With PBE0-D3(BJ)//ωB97X-D3(BJ), we obtain for the gas-phase DEA reaction PtCl2(CO) + e⁻ → PtCl(CO) + Cl⁻ (remark: not checked against measurements) a thermochemical threshold energy at 0 K of -0.97 eV.
With harmonic transition-state theory on r²SCAN+rVV10//rev-vdW-DF2, we obtain for C2H5(a) → CH3CH(a) + H(a) on the Si-terminated (112) face of the tetragonal polymorph of WSi2 (remark: the same calculation in rev-vdW-DF2 missed its lab check on barriers; the barrier may be too low, as DFT didn't follow the whole path) a log10 of the forward rate constant in s⁻¹ (200 °C) of -2.6, a log10 of the forward rate constant in s⁻¹ (300 °C) of 0.0 and a log10 of the forward rate constant in s⁻¹ (400 °C) of 1.9.
With optB88-vdW//rev-vdW-DF2, we obtain for the reaction SiH* → H* + Si* on Ru/Si-terminated CsCl-type RuSi(110) (remark: not checked against measurements) a reaction energy (each species adsorbed separately) of 0.19 eV.
Calculations on Al-site Ga at an IDB* on the (10-10) plane in AlN (aluminium nitride) (No. 186) (charge 0) with PBEsol on r²SCAN geometries (remark: not checked against measurements) yield a segregation energy (on the site nearest the fault plane, negative if bound) of 0.042 eV and a segregation energy (on the lowest site near the fault, negative if bound) of -0.001 eV.
Calculations on a vacancy on Al's site in zinc-blende AlAs (F-43m) (charge -3, no free-carrier scattering, 1e20 defects/cm³) with r²SCAN + T-matrix and Boltzmann transport (remark: this method missed its lab check on dopants that give free carriers; the defect's scattering is probably a little low; the change in the bonds probably reaches beyond the atoms calculated; a lower structure may have been missed; this charge state may not be the stable one) yield a lattice thermal conductivity at 200 K of 40.1 W/(m K), a lattice thermal conductivity at 400 K of 24.4 W/(m K) and a lattice thermal conductivity at 600 K of 18.2 W/(m K).
Calculations on Fe on Ga's site in α-Ga2O3 (R-3c) with r²SCAN with HSE06 band edges (remark: a charge may not be stable; such peaks were too low in GaN; this method missed its lab check on levels) yield an emission peak if radiative (electron capture at charge +1) of 1.97 eV.
Calculations on PF3 adlayer on the Al/Co-terminated CoAl(110) surface (0.91 nm² cell) with optB88-vdW//rev-vdW-DF2 (remark: not checked against measurements) yield a mean adsorption energy per adsorbate (negative if bound) (1.1 per nm²) of -1.90 eV, a mean adsorption energy per adsorbate (negative if bound) (2.2 per nm²) of -1.92 eV, a mean adsorption energy per adsorbate (negative if bound) (3.3 per nm²) of -1.93 eV, a mean adsorption energy per adsorbate (negative if bound) (4.4 per nm²) of -1.94 eV and a mean adsorption energy per adsorbate (negative if bound) (5.5 per nm²) of -1.60 eV.
With rev-vdW-DF2, we obtain for COH* → OH* + C* on Si-terminated CoSi2(111) a C-O distance in the transition state (breaking bond) of 1.93 Å, a magnitude of the transition state's imaginary frequency (rigid slab) of 308 cm-1, a net Bader charge on the adsorbate in the transition state of -1.89 e and a zero-point correction to the forward barrier of -0.07 eV.
Calculations on CH3C(CH2)OH on the (111) surface of copper with r²SCAN+rVV10//rev-vdW-DF2 (remark: the same calculation in rev-vdW-DF2 missed its lab check on binding energies) yield a harmonic free energy of adsorption at 10 Pa (200 °C) of 0.38 eV, a harmonic free energy of adsorption at 10 Pa (300 °C) of 0.61 eV and a harmonic free energy of adsorption at 10 Pa (400 °C) of 0.85 eV.
Calculations on Cl on S's site in free-standing monolayer 2H-WS2 with hybrid DFT (HSE06) (remark: such values missed their lab check) yield a transition level above valence band (+1/0) of 1.51 eV, a transition level below conduction band (+1/0) of 0.86 eV, a transition level relative to the vacuum level (+1/0) of -4.61 eV, a transition level above valence band (0/-1) of 2.42 eV, a transition level below conduction band (0/-1) of -0.06 eV and a transition level relative to the vacuum level (0/-1) of -3.69 eV.
Calculations on initially bare Al(110), after adsorbing 6.7 O per nm² (0.90 nm² cell) with r²SCAN+rVV10 (remark: a rebuilt layer, which a real surface needn't reach) yield a number of broken back bonds in the cell of 18.
With optB88-vdW//rev-vdW-DF2, we obtain for the reaction C2H2* → CHC* + H* on Si-terminated NbSi2(10-12) (remark: the same calculation in rev-vdW-DF2 missed its lab check) an activation barrier from the adsorbed reactant of 0.97 eV and an energy of the transition state relative to the gas-phase reactant of -1.63 eV.